Computed values

tetragonal SrPdTe (strontium palladium telluride) (I41md) by r2SCAN => minimum optical phonon frequency ω_min at the Γ point (imaginary modes negative) 44.75 cm⁻¹
rhombohedral intermetallic LaPt4Al3 (R-3m), +2.25% biaxial strain in the (11-20) plane, other dimensions held by PET-OMat-S (machine-learned potential) (remark: without LO-TO splitting) => highest Γ-point phonon frequency 318 cm⁻¹
tetragonal As2In4NP (I-4) by PBEsol+D3(BJ) => E_form -0.06 eV/atom
cubic intermetallic SrLaZnIn (F-43m) by PBEsol => DOS within ~0.2 eV of EF 0.731 states/eV per atom, average Fermi velocity 3.037 10⁵ m/s, G_Hill 23.08 GPa, modulus of elasticity (Hill average) 58.44 GPa, elastic stiffness constant C11 62.37 GPa, elastic stiffness constant C12 31.17 GPa
monoclinic CNTa2Zr2 (P2/m) by HSEsol => average volume per atom 14.7 Å³ per atom
hexagonal Nb4AuZnC2 (niobium gold zinc carbide) (P-6m2) by vdW-DF3-opt2 (remark: doubtful: it includes the strain energy of another functional's geometry) => E_form -0.45 eV/atom
CsHF (C2/m), +0.75% uniaxial strain along [100] by PBEsol => εs 6.8
rhombohedral BaGe2 (barium germanide) (R-3m) by optPBE-vdW => E_form -0.47 eV/atom